The reaction O-H* + SiMe2(C2H4CF3)(NMe2) → O-SiMe2(C2H4CF3)* + HNMe2 (SiMe2(C2H4CF3)(NMe2) = (dimethylamino)dimethyl(3,3,3-trifluoropropyl)silane) on amorphous Al2O3 with 7.2 OH/nm² (1.11 nm² supercell, gas pressure 10 Pa) was studied in transition-state theory on rev-vdW-DF2//r2SCAN+rVV10 (remark: not checked against measurements; one patch of a glass that a learned potential made; the slab has a lower form), where its Arrhenius activation energy of desorption of the gaseous product (250 °C) equals 0.68 eV and its log10 of the rate constant of desorption of the gaseous product in s⁻¹ (250 °C) equals 10.5. Within transition-state theory on r2SCAN+rVV10, H2O adsorbed on a full inhibitor layer of octylphosphonic acid (bound by OctPO3H2 → PC8H18O3* + ½ H2; 5.7 per nm²) on clean (0001) surface of ruthenium (1.57 nm² supercell, gas pressure 10 Pa) (remark: this method missed its lab check on layers' densities and losses; includes a rearrangement of the surface) is found to have a log10 of the equilibrium fractional coverage by the intact molecule, ignoring reactions (250 °C) of -4.8. Within transition-state theory on rev-vdW-DF2//r2SCAN+rVV10, the reaction MoCl5 → MoCl4* + Cl* at a full inhibitor layer of phenylphosphonic acid (bound by PhPO3H2 → PC6H6O3* + ½ H2; 2.0 per nm²), less one molecule per cell, on clean (110) surface of tungsten (1.48 nm² supercell, gas pressure 10 Pa) (remark: not checked against measurements; from a constrained structure, not a true saddle; other bonds change too; with estimated vibrations) is found to have a log10 of the reverse rate constant in s⁻¹ (400 °C) of 9.2. Within transition-state theory on optB88-vdW//r2SCAN+rVV10, the reaction Ru(dmpd)2 → C14H21Ru* + H* (by C-H scission; Ru(dmpd)2 = bis(2,4-dimethylpentadienyl)ruthenium) at a full inhibitor layer of butanethiol (bound by BuSH → C4H9S* + ½ H2; 6.1 per nm²), less one molecule per cell, on clean (111) surface of copper (1.48 nm² supercell, gas pressure 10 Pa) (remark: not checked against measurements; a higher saddle may lie on the way; a product has no bond to the surface, and might desorb; a surface atom is drawn up, over an unknown barrier; an unconfirmed saddle; assumes that the H is carried off; with estimated vibrations) is found to have a log10 of the net rate per site in s⁻¹, ignoring competing reactions (150 °C) of -31.9, a log10 of the net rate per site in s⁻¹, ignoring competing reactions (250 °C) of -26.0 and a log10 of the net rate per site in s⁻¹, ignoring competing reactions (350 °C) of -21.9. Within ωB97M-V//r2SCAN+rVV10, the reaction MoO2Br* + H2 → MoHOBr(OH)* on amorphous Ta2O5 surface of 4.7 OH/nm² carrying the O-MoO2Br* product of the MoO2Br2 step O-H* + MoO2Br2 → O-MoO2Br* + HBr (1.27 nm² supercell) (remark: not checked against measurements; one patch of a glass that a learned potential made; the precursor's own reaction is doubtful; the reference surface relaxed to a lower form; the slab has a lower form) is found to have an activation barrier (from the adsorbed state) of 1.74 eV, a transition-state energy (relative to the separated reactants) of 1.62 eV and a reaction energy (from the separated reactants to the adsorbed products) of 0.39 eV. Within HSE06-D3(BJ)//r2SCAN+rVV10, the reaction [C6H6N]* + HfCl4 → Cl* + [C6H6N]HfCl3 at a full inhibitor layer of aniline (bound by aniline + OH* → C6H6N* + H2O; 4.6 per nm²) on m-HfO2(-111) with surface hydroxyls present as bridging OH (2.3 nm⁻²) and terminal OH (2.3 nm⁻²) (1.31 nm² supercell) (remark: not checked against measurements) is found to have a reaction energy (from the separated reactants to the adsorbed products) of -0.48 eV and a reaction energy (from the separated reactants to the separated products) of 0.36 eV. The reaction Mo(CO)2(NO)* + H2 → MoH(CO)2(NO)* + H* (with that H on an atom that held the fragment) on amorphous TiO2 with 4.1 OH per nm², carrying the product of O-H* + Mo(MeCp)(CO)2(NO) → O-Mo(CO)2(NO)* + MeCpH (1.46 nm² supercell, gas pressure 10 Pa) was studied in transition-state theory on HSE06-D3(BJ)//r2SCAN+rVV10 (remark: not checked against measurements; one patch of a glass that a learned potential made; the product can fall back, so it assumes a further step that takes 1 s; with estimated vibrations), where its log10 of the net rate per site in s⁻¹, ignoring competing reactions (150 °C) equals -7.6, its log10 of the net rate per site in s⁻¹, ignoring competing reactions (250 °C) equals -8.1, its log10 of the net rate per site in s⁻¹, ignoring competing reactions (350 °C) equals -8.5 and its log10 of the net rate per site in s⁻¹, ignoring competing reactions (450 °C) equals -8.8. Tetrakis(ethylmethylamido)hafnium adsorbed on 4H-SiC(0001) with 1 ML of H (one atop each surface Si) (1.56 nm² supercell, gas pressure 10 Pa) was studied in transition-state theory on rev-vdW-DF2//r2SCAN+rVV10 (remark: not checked against measurements; on the hexagonally stacked one of this polytype's two terraces), where its log10 of the equilibrium fractional coverage by the intact molecule, ignoring reactions (250 °C) equals -9.8. Within transition-state theory on r2SCAN+rVV10 (no better than guessing on published processes), the initial uptake of MoCl5 with no inhibitor on bare Mo(110) versus α-cristobalite SiO2(101) with 4.9 single silanols per nm² (at 10 Pa precursor) (remark: this method missed its lab check on sticking probabilities; first steps on ideal surfaces, not a film's selectivity; this approach missed its lab check on selectivity; uptake on Mo(110) may be too high; uptake on hydroxylated cristobalite may be too low) is found to have a log10 of the uptake rate on Mo(110) over that on hydroxylated cristobalite (250 °C) of 1.9, a log10 of the uptake rate on Mo(110) over that on hydroxylated cristobalite (400 °C) of 2.8 and a log10 of the uptake rate on Mo(110) over that on hydroxylated cristobalite (550 °C) of 3.3. The reaction O-H* + Hf(MeCp)2Me(OMe) → O-Hf(MeCp)2(OMe)* + CH4 (Hf(MeCp)2Me(OMe) = methoxo(methyl)bis(methylcyclopentadienyl)hafnium) on dried non-crystalline SiO2 featuring exposed, strained Si sites and free OH groups at an areal density of 1.4 nm⁻² (1.45 nm² supercell) was studied in r2SCAN+rVV10 (remark: not checked against measurements; one patch of a glass that a learned potential made; the slab has a lower form), where its reaction energy (from the separated reactants to the adsorbed products) equals -2.64 eV, its reaction energy (from the separated reactants to the separated products) equals -2.50 eV, its reaction energy (from the separated reactants to the separated products, with the surface annealed) equals -2.68 eV and its desorption energy of the gaseous product equals 0.14 eV. Within transition-state theory on rev-vdW-DF2//r2SCAN+rVV10, Mo(CO)6 adsorbed on a full inhibitor layer of acetic acid (bound by AcOH → C2H3O2* + ½ H2; 5.6 per nm²), less one molecule per cell, on bare TiN(100) surface (1.78 nm² supercell, gas pressure 10 Pa) (remark: not checked against measurements; with estimated vibrations) is found to have a log10 of the equilibrium fractional coverage by the intact molecule, ignoring reactions (250 °C) of -9.2. MoF6 adsorbed on a full inhibitor layer of bis(dimethylamino)dimethylsilane (bound by SiMe2(NMe2)2 → SiC6H17N2* + ½ H2; 2.0 per nm²) on clean (110) surface of molybdenum (1.54 nm² supercell, gas pressure 10 Pa) was studied in transition-state theory on rev-vdW-DF2//r2SCAN+rVV10 (remark: not checked against measurements; the adsorbed precursor is ionized, so this holds only at about one per cell; with estimated vibrations), where its log10 of the equilibrium fractional coverage by the intact molecule, ignoring reactions (400 °C) equals 0.0. Within transition-state theory on optB88-vdW//r2SCAN+rVV10, the reaction O-H* + Ru(EtCp)2 → O-Ru(EtCp)* + EtCpH (Ru(EtCp)2 = bis(ethylcyclopentadienyl)ruthenium) at a full inhibitor layer of butylphosphonic acid (bound by BuPO3H2 → PC4H10O3* + H*; 2.8 per nm²) on wurtzite-type CoO(0001) surface with a bridging OH coverage of 5.7 nm⁻² (model of the native oxide of Co) (1.40 nm² supercell, gas pressure 10 Pa) (remark: not checked against measurements; an unconfirmed saddle; other bonds change too; the separated products may be too high; this method nearly closes the oxide's gap; with estimated vibrations) is found to have a log10 of the net rate per site in s⁻¹, ignoring competing reactions (150 °C) of -34.3, a log10 of the net rate per site in s⁻¹, ignoring competing reactions (250 °C) of -27.7 and a log10 of the net rate per site in s⁻¹, ignoring competing reactions (350 °C) of -23.4. The reaction MoO2Cl2 → MoO2Cl* + Cl* at a full inhibitor layer of butanethiol (bound by BuSH → C4H9S* + H*; 3.6 per nm²), less one molecule per cell, on bare Si-Co-Si-terminated CoSi2(111) surface (1.10 nm² supercell) was studied in optB88-vdW//r2SCAN+rVV10 (remark: not checked against measurements), where its transition-state energy (relative to the separated reactants) equals -1.81 eV, its activation barrier (from the adsorbed state) equals 0.33 eV, its shift of the transition-state energy by the inhibitor (inhibited less uninhibited surface, each at its best site) equals 0.63 eV and its reaction energy (from the separated reactants to the adsorbed products) equals -1.89 eV. Within transition-state theory on r2SCAN+rVV10 (no better than guessing on published processes), the initial uptake of hydridodimethylaluminium with no inhibitor on clean Cu(111) vs. amorphous SiO2 with 4.1 OH/nm² (at 10 Pa precursor) (remark: this method missed its lab check on sticking probabilities; first steps on ideal surfaces, not a film's selectivity; one patch of a glass that a learned potential made; the slab has a lower form; this approach missed its lab check on selectivity; uptake on Cu(111) may be too high) is found to have a log10 of the uptake rate on Cu(111) over that on SiO2 (150 °C) of 0.0, a log10 of the uptake rate on Cu(111) over that on SiO2 (250 °C) of 0.0 and a log10 of the uptake rate on Cu(111) over that on SiO2 (350 °C) of 0.0. MoOCl4 adsorbed on Si(110) surface with each topmost Si atom capped by one hydrogen atom (1.25 nm² supercell, gas pressure 10 Pa) was studied in transition-state theory on optB88-vdW//r2SCAN+rVV10 (remark: not checked against measurements; an electron probably moves on adsorption), where its log10 of the equilibrium fractional coverage by the intact molecule, ignoring reactions (250 °C) equals -5.8.